Computed values

SrAuBi [P6_3/mmc], (10-10)-plane biaxial strain: +0.5% by SevenNet-l3i5 (machine-learned potential) (remark: without LO-TO splitting) => top optical phonon 90 cm⁻¹
BaPbSn2O6 [P4/mmm], under 10 GPa pressure by DFT (PBE) => calculated band gap 1.9 eV
In8SeSTe6 [Cmm2] by DFT (PBE) => lattice constant a 7.133 Å, lattice constant b 12.08 Å, lattice constant c 12.10 Å, density 5.717 g/cm³, mean distance to the nearest neighbour 2.931 Å, shortest distance from Te to its first shell of neighbours 2.853 Å
Ba2RuSnO6 [P4/mmm] by DFT (PBE) (remark: not the ground state; doubtful) => spin polarisation near the Fermi level -31.78 %, largest spin moment on one atom 1.365 μB
Pt [Fm-3m] by optB86b-vdW => elastic constant C44 72.13 GPa [lab value: C44 = 76.5 GPa (fcc)]
In2Ga3PSb4 [R3m] by PET-MAD-S 1.6 (machine-learned potential) => bulk modulus 47 GPa
In2GeSiO7 [Cm] by PBEsol0 => calculated smallest direct gap 4.622 eV
SnGeSSe [Pmn21] by DFT-LDA => energy of formation -0.4 eV per atom
TaNb [P4/nmm], (001)-plane biaxial strain: -3% by revPBE => density of states within about 0.2 eV of the Fermi level 1.401 states/eV per atom
WMo3O12 [Pm], (001)-plane biaxial strain: +2.4% by rVV10 => lattice constant a 4.000 Å, lattice constant b 3.820 Å, lattice constant c 13.68 Å, density 5.273 g/cm³, mean distance to the nearest neighbour 1.790 Å, shortest distance from W to its first shell of neighbours 1.713 Å
Bi2ScFeO6 [R3] by DFT (PBE) => energy of formation -1.8 eV per atom
Ga2AlN3 [I-4m2], +3% shear, axes [100] and [001] by DFT (PBEsol) => lowest optical phonon at the zone centre (negative if imaginary) 172.9 cm⁻¹, mean electronic relative permittivity 5.416, long-wavelength refractive index (mean over directions) 2.327
B32 LiAl by RPBE => density of states within about 0.2 eV of the Fermi level 0.182 states/eV per atom, mean Fermi velocity 5.435 10⁵ m/s
PtCu5 [P-3m1] by DFT (PBEsol) => density of states within about 0.2 eV of the Fermi level 0.327 states/eV per atom
ZrSi3O8 [Cmmm] by HSEsol => calculated smallest direct gap 4.737 eV
PdNi7Ge7Si [Pm] by DFT (PBEsol) => density of states within about 0.4 eV of the Fermi level 0.348 states/eV per atom
Ga2Al3As4Sb [R3m] by DFT-LDA (remark: doubtful: the gap is so narrow that the bands may be crossed or inverted) => calculated band gap 0.1 eV
MgZn2Te3 [Imm2], (001)-plane biaxial strain: +2% by r2SCAN meta-GGA => lattice constant a 4.481 Å, lattice constant b 13.49 Å, lattice constant c 6.105 Å, density 4.841 g/cm³, mean distance to the nearest neighbour 2.683 Å, shortest distance from Mg to its first shell of neighbours 2.783 Å
Ag4PdNiSn2 [Pm] by SevenNet-l3i5 (machine-learned potential) => energy of formation -0.1 eV per atom
GeSiCSn [Pmm2], under 8 GPa pressure by PBE+D3 => density of states within about 0.2 eV of the Fermi level 0.242 states/eV per atom, mean Fermi velocity 9.034 10⁵ m/s
Zr2GeSiO8 [I-4], +2.4% uniaxial deformation along [110], cell otherwise fixed by DFT (PBE) => energy relative to the unstrained cell 6.617 meV/atom, uniaxial stress, positive in tension 8.810 GPa
Zn3HgSe4 [Pm], -0.5% biaxial strain in the (010) plane by DFT (PBEsol) => mean electron mass 0.05 electron masses
SnSi6C7 [R3m], under 2 GPa pressure by DFT (PBE) => mean electron mass 0.43 electron masses
CuMgS2 [C2/m] by PET-OMAD-S (machine-learned potential) => lowest optical phonon at the zone centre (negative if imaginary) 107.8 cm⁻¹
SiGe [P-6m2], +2.4% biaxial strain in the (10-10) plane by DFT (PBE) => volume 23 Å³ per atom
V2Se3Te, freestanding sheet by DFT (PBE) => net moment 0.3 μB per atom
In2GaAlP2As2 [Pm], (010)-plane biaxial strain: +1.2% by DFT (PBE) (remark: doubtful: the gap is so narrow that the bands may be inverted) => hole mass (harmonic mean over directions) 0.086 m_e
CoAuSi2 [Pmn2_1], -2.4% axial strain in the [100] direction by DFT (PBEsol) => density of states within about 0.2 eV of the Fermi level 0.376 states/eV per atom
Ga2S3 [R-3c], +3.6% biaxial strain in the (0001) plane by DFT (PBE) => strain normal to the (0001) plane -2.176 %
WTiO4 [Pmn2_1], +1.2% shear, axes [010] and [001] by DFT (PBE) => energy relative to the unstrained cell 1.136 meV/atom, shear stress 2.724 GPa
Tl2ClI [P4/mmm] by DFT (PBE) => elastic constant C13 6.27 GPa, elastic constant C33 34.75 GPa, elastic constant C44 3.34 GPa, Poisson's ratio (Hill average) 0.319
MoSeTe, freestanding sheet, in-plane strain: -1.2%, biaxial by Stillinger-Weber (force field) => energy relative to the unstrained cell 3.688 meV/atom, mean in-plane stress, positive in tension -1.476 N/m